First-principles data

Q: What does r²SCAN give for antiperovskite Mn3PdN [Pm-3m]?
A: The density is 7.52 g/cm³, the energy above competing phases is -31 meV/atom, the cohesive energy is 4.26 eV/atom and the states at Fermi level is 0.39 per eV per atom.

Task: estimate the r²SCAN+rVV10 result for SrMg5Bi4 intermetallic [No. 164].
Answer: density 5.86 g/cm³, energy above competing phases 4 meV/atom and cohesive energy 2.65 eV/atom

As measured, Hg3Te2Cl2 (I213) has a density of 7.12 g/cm³ (powder).
Task: estimate the r²SCAN+rVV10 result for Hg3Te2Cl2 [I213].
Answer: density 7.63 g/cm³, energy above competing phases -58 meV/atom and cohesive energy 1.96 eV/atom

Task: estimate the r²SCAN+rVV10 result for Rb2Mg(H2P2O7)2·2H2O [No. 2].
Answer: density 2.72 g/cm³, energy above competing phases -3 meV/atom and cohesive energy 4.66 eV/atom

Task: estimate the r²SCAN result for La6CoIn2 [P-62m].
Answer: density 6.73 g/cm³

Q: What does r²SCAN+rVV10 give for ordered Mg0.2Zn0.8S [No. 156]?
A: The density is 3.71 g/cm³, the energy above competing phases is 23 meV/atom and the cohesive energy is 3.48 eV/atom.

Q: What does r²SCAN give for ZnMoN2 (zinc molybdenum nitride) [No. 186]?
A: The density is 7.45 g/cm³ and the energy above competing phases is 9 meV/atom.

Q: What does GGA-PBEsol give for Ti6SnBi intermetallic [No. 200]?
A: The density is 7.23 g/cm³, the energy above competing phases is 12 meV/atom and the states at Fermi level is 1.80 per eV per atom.

Q: What does r²SCAN give for Tl2HfS3 (thallium hafnium sulfide) [No. 11]?
A: The density is 7.29 g/cm³, the energy above competing phases is -12 meV/atom and the cohesive energy is 4.41 eV/atom.

Q: What does r²SCAN give for Na2MgSnSe4 [I-4]?
A: The density is 3.56 g/cm³ and the cohesive energy is 3.22 eV/atom.

Task: estimate the r²SCAN+U result for Ba2Cu2NbF12 [P-1].
Answer: density 5.03 g/cm³ and energy above competing phases 95 meV/atom

Task: estimate the r²SCAN result for Co2MnSn intermetallic [No. 225].
Answer: density 9.19 g/cm³, cohesive energy 4.12 eV/atom and states at Fermi level 0.38 per eV per atom

Q: What does r²SCAN give for D022 TaPd3?
A: The density is 13.68 g/cm³, the energy above competing phases is -53 meV/atom, the cohesive energy is 5.55 eV/atom and the states at Fermi level is 0.33 per eV per atom.

In experiments on TaSe2 (P-6m2), the density is 8.665 g/cm³ (4Ha).
Task: estimate the vdW-DF3-opt2 result for 4Ha-tantalum(IV) selenide.
Answer: density 8.66 g/cm³, energy above competing phases -55 meV/atom and states at Fermi level 0.87 per eV per atom

Task: estimate the r²SCAN result for InAl2P3 (indium aluminum phosphide) [No. 44].
Answer: density 3.28 g/cm³, energy above competing phases 5 meV/atom and cohesive energy 3.91 eV/atom

Task: estimate the r²SCAN result for TiNi2Rh intermetallic [No. 123].
Answer: density 9.03 g/cm³, energy above competing phases -13 meV/atom, cohesive energy 5.41 eV/atom and states at Fermi level 0.46 per eV per atom

Experimentally, Mg2Ge (Fm-3m) has a density of 3.08 g/cm³ (antifluorite).
Task: estimate the r²SCAN result for antifluorite Mg2Ge [Fm-3m].
Answer: density 3.14 g/cm³, energy above competing phases -103 meV/atom and cohesive energy 2.79 eV/atom

Q: What does r²SCAN+U give for Ba2CoGe2O7 [P-421m]?
A: The density is 5.00 g/cm³ and the energy above competing phases is -21 meV/atom.

Q: What does r²SCAN give for Zn2GeS4 [Pmn21]?
A: The density is 3.70 g/cm³, the energy above competing phases is 15 meV/atom and the cohesive energy is 3.38 eV/atom.

Task: estimate the r²SCAN result for MgMnN2 (magnesium manganese nitride) [No. 62].
Answer: density 4.14 g/cm³, energy above competing phases 211 meV/atom and cohesive energy 4.27 eV/atom

Q: What does r²SCAN+rVV10 give for TeSe5 [No. 5]?
A: The density is 5.18 g/cm³, the energy above competing phases is 1 meV/atom and the cohesive energy is 2.67 eV/atom.

Task: estimate the r²SCAN+rVV10 result for CaSbO2Cl [No. 11].
Answer: density 4.07 g/cm³, energy above competing phases -40 meV/atom and cohesive energy 4.74 eV/atom

Task: estimate the r²SCAN result for Ba10GdY4Cu15O35 [No. 47].
Answer: density 6.55 g/cm³, energy above competing phases 9 meV/atom, cohesive energy 5.11 eV/atom and states at Fermi level 0.20 per eV per atom

When MgGeP2 (sphalerite, F-43m) is measured, the density is 2.92 g/cm³ (298 K, X-ray).
Q: What does r²SCAN+rVV10 give for chalcopyrite magnesium germanium diphosphide?
A: The density is 3.01 g/cm³, the energy above competing phases is 11 meV/atom and the cohesive energy is 3.63 eV/atom.